DFT results

Crystal; Space group; Case; Functional; Result
GeSi2; P-3m1; -3.6% biaxial strain in the (0001) plane; PBEsol; "elastic strain energy 36.15 meV per atom; mean in-plane stress (negative in compression) -7.792 GPa"
Li4TeO5; P-1; under biaxial strain of -1.5% in the (010) plane; MACE-MPA-0 (machine-learned potential); "elastic strain energy 2.605 meV per atom; mean in-plane stress (negative in compression) -2.959 GPa"
MnCoNi; P3m1; under biaxial strain of +3% in the (0001) plane; MACE-MPA-0 (machine-learned potential); "elastic strain energy 16.11 meV per atom; mean in-plane stress (negative in compression) 6.946 GPa"
SrZrPd2Bi2; R3m; +1% uniaxial deformation along [1-100], cell otherwise fixed; PET-OMAD-S (machine-learned potential); "elastic strain energy 0.949 meV per atom; σ_uniaxial (tensile > 0) 1.194 GPa"
TaW6Mo; P2/m; +1% biaxial strain in the (001) plane; PET-OMAD-S (machine-learned potential); "elastic strain energy 4.056 meV per atom; mean in-plane stress (negative in compression) 4.095 GPa"
In2NP; R3m; +2% biaxial strain in the (0001) plane; PET-OMAD-S (machine-learned potential); "elastic strain energy 7.528 meV per atom; mean in-plane stress (negative in compression) 2.919 GPa"
SrBiO2I; Cmcm; -1.5% uniaxial deformation along [100], cell otherwise fixed; PET-OMAD-S (machine-learned potential); "elastic strain energy 1.540 meV per atom; σ_uniaxial (tensile > 0) -1.505 GPa"
Cd7S5Se2; I-4m2; +3.38% [001]/[110] shear strain; PET-OMAD-S (machine-learned potential); "elastic strain energy 2.127 meV per atom; stress in shear 0.791 GPa"